| Formula | Symmetry | System | Theory | Remark | Result |
|---|---|---|---|---|---|
| TiPt2S3Se3 | No. 146 | - | rev-vdW-DF2 | - | formation energy -0.65 eV per atom |
| Y2Ni3MnGe4 | No. 115 | -2.4% biaxial strain parallel to (001) | r2SCAN | doubtful | spin polarisation near the Fermi level 11.46 %; energy relative to the unstrained cell 10.29 meV/atom |
| Sc3Co4Hg | R-3m | - | r2SCAN | - | formation energy -0.08 eV per atom |
| Fe3Si2 | No. 166 | - | PBEsol | - | lattice constant a 4.834 Å; lattice constant c 17.92 Å; density 6.145 g/cm³; mean distance to the nearest neighbour 2.370 Å; shortest distance from Si to its first shell of neighbours 2.357 Å; longest distance from Si to its first shell of neighbours 2.446 Å |
| Cu2C2N2SeS | No. 6 | - | HSE06 | doubtful: it includes the strain energy of another functional's geometry | formation energy 0.18 eV per atom |
| C4H6N2O4 | P-1 | at 2 GPa | HSE06+D3(BJ) | - | computed band gap 4.55 eV |
| CdHfO3 | I4/mcm | - | r2SCAN | - | formation energy -2.75 eV per atom |
| VAu | No. 11 | - | PET-OMat-S (machine-learned potential) | - | formation energy -0.01 eV per atom |